Formula	Symmetry	System	experimental value	Functional	Remark	Result
Ca1 S4 Zn3	No. 31	-	-	r²SCAN	-	average volume per atom 20.8 Å³ per atom
Al1 Cr3 Fe5 N1 Ni3 O15	No. 8	-	-	r2SCANh	-	r2SCANh band gap 2.17 eV; ΔE_g (smallest vertical gap minus band gap, r²SCANh) 0.10 eV
Sc2Ga3N5	P63mc	-	-	r²SCAN	-	net spin moment 0.00 μ_B/atom
P₂O₅ (phosphorus pentoxide)	No. 62	-	P4O10 (phase not stated): formation enthalpy = -2984 kJ/mol (298 K, relative to white P)	r2SCAN+rVV10	-	formation energy from the elements -2.13 eV atom⁻¹
Al2RuVO6	P63/mmc	-	-	r2SCAN+U	-	average volume per atom 9.9 Å³ per atom
Hf1 Ti7	No. 187	(112̄1) surface plane	-	r²SCAN	-	surface energy γ 2.22 J/m2
Al3 Cu1 Te5	No. 1	(121̄) surface plane	-	r²SCAN	may be polar	surface energy γ 0.42 J/m2
Fe5 Ge1 Si4	No. 164	-	-	r²SCAN	-	bulk modulus K 195 GPa
Ca₄TiSi₄O₁₄·5H₂O	No. 1	-	-	HSE06	-	theoretical band gap 4.05 eV
Cu1 Ir1 Ti6	No. 139	-	-	r²SCAN	-	theoretical band gap 0.00 eV
Ir1 O12 Sc2 Ti3	No. 13	-	-	r2SCAN+U	-	average volume per atom 10.9 Å³ per atom
Ga5 Si1	No. 64	-	-	r²SCAN	-	net spin moment 0.00 μ_B/atom
B1 Ir2 Sc2	No. 63	-	-	r²SCAN	-	average volume per atom 14.5 Å³ per atom
Mn3Co2Ge5	P2/m	-	-	r²SCAN	the magnetic order is undecided	highest magnetic moment on any atom 3.26 Bohr magnetons; saturation magnetisation μ_0M_s 0.13 T; Fermi-level spin polarization magnitude 3 %; min(E_non-FM) − E_FM -3 meV per magnetic atom
Rb₂PbCl₆ (rubidium hexachloroplumbate)	No. 225	-	-	r²SCAN	-	Debye velocity v_D 1.57 km/s; highest acoustic velocity v_max over all propagation directions 2.70 km/s; speed of the slowest acoustic mode in its slowest direction 1.19 km/s; characteristic acoustic impedance of the polycrystalline material 9.2 MRayl; amorphous limit of the lattice thermal conductivity at 300 K from the Cahill model 0.30 W m-1 K-1
Cu1 Lu3 O5	No. 165	-	-	r²SCAN	-	average volume per atom 13.1 Å³ per atom
Al5 Be2 Ga1 N10 Si2	No. 4	-	-	r²SCAN	-	formation energy from the elements -1.41 eV atom⁻¹
Ag4 Co1 S3	No. 148	-	-	r2SCAN+rVV10	-	density ρ 7.15 g/cm³; E_hull (compound itself excluded from the hull) 145 meV/atom; crystal binding energy relative to isolated atoms 3.46 eV atom⁻¹; DOS at E_F 0.56 per eV per atom
Co2 Mg1 O3	No. 139	-	-	r2SCAN+U	-	highest magnetic moment on any atom 2.59 Bohr magnetons; saturation magnetisation μ_0M_s 0.00 T; min(E_non-FM) − E_FM -65 meV per magnetic atom
K1 O9 Os1 Sr2 Ti2	No. 99	-	-	r2SCAN+U	-	highest magnetic moment on any atom 1.06 Bohr magnetons; saturation magnetisation μ_0M_s 0.00 T; min(E_non-FM) − E_FM -275 meV per magnetic atom
Ni1 O5 Sr3	No. 2	-	-	r2SCAN+U	-	density ρ 5.20 g/cm³; E_hull (compound itself excluded from the hull) 33 meV/atom; DOS at E_F 0.15 per eV per atom
Al1 Cu3 La1 O12 Re1 Tc2	No. 2	-	-	r2SCAN+U	-	G-modulus 104 GPa; Young's modulus E 271 GPa
Ta3Si	P42/n	no spin	Ta3Si (PTi3 type, P42/n): density = 14.11 g/cm³	r2SCAN+rVV10	-	density ρ 14.22 g/cm³; crystal binding energy relative to isolated atoms 7.95 eV atom⁻¹; DOS at E_F 0.496 per eV per atom
N1 Sc7	No. 4	-	-	r²SCAN	-	highest magnetic moment on any atom 0.51 Bohr magnetons; saturation magnetisation μ_0M_s 0.34 T; Fermi-level spin polarization magnitude 1 %